Calculated properties

With full matrix elements in PBEsol, on HSE06's bands, we obtain for trigonal InSiTe3 (space group P-31m) (carriers: electrons) a full-matrix-element electron mobility of 120 cm²/Vs.
With full matrix elements in PBEsol, on HSE06's bands, we obtain for tetragonal HgBeTe2 (space group I-42d) (carriers: electrons) a full-matrix-element electron mobility of 180 cm²/Vs.